[DFT-r2SCAN] interface between crystalline Ir3Al and amorphous Al2O3, interfacial oxygen 7 nm⁻² (remark: a learned potential made the glass): work function of the separated electrode = 5.256 eV, unrelaxed work of adhesion = 2.543 J/m²
[DFT-r2SCAN] interface between crystalline MoNbC2 and amorphous HfO2, interfacial oxygen 4.5 nm⁻² (remark: a learned potential made the glass): work function of the separated electrode = 5.297 eV
[DFT-r2SCAN] interface between crystalline TiZr and amorphous HfO2, interfacial oxygen 2 nm⁻² (remark: a learned potential made the glass): work function of the separated electrode = 3.664 eV, unrelaxed work of adhesion = 4.126 J/m²
[DFT-r2SCAN] interface between crystalline Hf3NbN4 and amorphous ZrO2, interfacial oxygen 7 nm⁻² (remark: a learned potential made the glass): work function of the separated electrode = 5.455 eV
[DFT-r2SCAN] interface between largely disordered NiTi and amorphous ZrO2, interfacial oxygen 2 nm⁻² (remark: a learned potential made the glass): work function of the separated electrode = 3.731 eV, unrelaxed work of adhesion = 4.322 J/m²
[DFT-r2SCAN] interface between Sr3Si and amorphous Al2O3 (remark: a learned potential made the glass): work function of the separated electrode = 2.614 eV
[DFT-r2SCAN] interface between crystalline TaW and amorphous ZrO2, interfacial oxygen 2 nm⁻² (remark: a learned potential made the glass): work function of the separated electrode = 4.521 eV, unrelaxed work of adhesion = 3.884 J/m²
[DFT-r2SCAN] Ta3Lu on amorphous HfO2 (remark: a learned potential made the glass): work function of the separated electrode = 3.268 eV, unrelaxed work of adhesion = 3.752 J/m²
[DFT-r2SCAN] interface between crystalline NbZr and amorphous Al2O3, interfacial oxygen 7 nm⁻² (remark: a learned potential made the glass): work function of the separated electrode = 3.385 eV, unrelaxed work of adhesion = 1.907 J/m²
[DFT-r2SCAN] interface between BeZr and amorphous HfO2 (remark: a learned potential made the glass): work function of the separated electrode = 3.523 eV, unrelaxed work of adhesion = 3.601 J/m²
[DFT-r2SCAN] interface between IrW and amorphous ZrO2 (remark: a learned potential made the glass): work function of the separated electrode = 4.526 eV, unrelaxed work of adhesion = 3.080 J/m²
[DFT-r2SCAN] interface between largely disordered Al3Ti and amorphous Al2O3, interfacial oxygen 7 nm⁻² (remark: a learned potential made the glass): work function of the separated electrode = 4.368 eV
[DFT-r2SCAN] interface between Cr3La and amorphous Al2O3 (remark: a learned potential made the glass): work function of the separated electrode = 2.637 eV, unrelaxed work of adhesion = 2.039 J/m²
[DFT-r2SCAN] interface between crystalline Al and amorphous HfSiO4 (remark: a learned potential made the glass): work function of the separated electrode = 4.129 eV, unrelaxed work of adhesion = 1.353 J/m²
[DFT-r2SCAN] interface between largely disordered Zr3Ni and amorphous HfO2, interfacial oxygen 2 nm⁻² (remark: a learned potential made the glass): work function of the separated electrode = 3.476 eV, unrelaxed work of adhesion = 3.838 J/m²
[DFT-r2SCAN] crystalline Mo3Be on amorphous ZrO2 with 7 O/nm² between them (remark: a learned potential made the glass): work function of the separated electrode = 5.197 eV, unrelaxed work of adhesion = 2.304 J/m²
[DFT-r2SCAN] ReZn on amorphous HfO2 (remark: a learned potential made the glass): work function of the separated electrode = 4.027 eV, unrelaxed work of adhesion = 1.206 J/m²
[DFT-r2SCAN] interface between Ru3W and amorphous HfO2 (remark: a learned potential made the glass): work function of the separated electrode = 4.436 eV, unrelaxed work of adhesion = 2.165 J/m²
[DFT-r2SCAN] interface between Fe3Al and amorphous Al2O3 (remark: a learned potential made the glass): work function of the separated electrode = 4.209 eV, unrelaxed work of adhesion = 2.016 J/m²
[DFT-r2SCAN] crystalline Au3Ti on amorphous Al2O3 (remark: a learned potential made the glass): work function of the separated electrode = 4.398 eV, unrelaxed work of adhesion = 1.630 J/m²
[DFT-r2SCAN] interface between InNi and amorphous Al2O3 (remark: a learned potential made the glass): work function of the separated electrode = 4.122 eV, unrelaxed work of adhesion = 0.402 J/m²
[DFT-r2SCAN] crystalline Zr3HfN4 on amorphous Al2O3 with 2 O/nm² between them (remark: a learned potential made the glass): work function of the separated electrode = 4.639 eV, unrelaxed work of adhesion = 3.608 J/m²
[DFT-r2SCAN] interface between IrSi and amorphous Al2O3 (remark: a learned potential made the glass): work function of the separated electrode = 4.843 eV, unrelaxed work of adhesion = 1.642 J/m²
[DFT-r2SCAN] crystalline Ta3WN4 on amorphous HfSiO4 with 7 O/nm² between them (remark: a learned potential made the glass): work function of the separated electrode = 6.393 eV